Calculated properties

Formula & Space group & Method & Result \\
\hline
NaZn13-type BaCu₁₃ & - & r2SCAN meta-GGA & ε2^inter(0.5 eV) 104; ε2^inter(0.75 eV) 49; ε2^inter(1 eV) 31; ε2^inter(1.25 eV) 16; ε2^inter(1.5 eV) 12; ε2^inter(2 eV) 13 \\
BaSrCuGe3 & Fmmm & r2SCAN meta-GGA & wavelength of the reflectance dip 420 nm; dip reflectance 38 % \\
Ca3Al2Sn4 & C2/m & r2SCAN meta-GGA & second-order elastic constant C46 3.4 GPa \\
Mg5TiPd6 & Cmmm & r2SCAN meta-GGA & 3d-projected local density of states at the Fermi level per eV per titanium atom 1.44; 4d-projected local density of states at the Fermi level per eV per palladium atom 0.22 \\